Formula, Space group, System, Theory, Remark, Photoluminescence linewidth at room temperature for recombination of a conduction-band electron with the defect in charge state +1 [eV]
MgZnO2, Pmc21, "cobalt substituting for magnesium, ordered phase of the alloy", DFT-HSE06, this method missed its lab check on levels, 0.68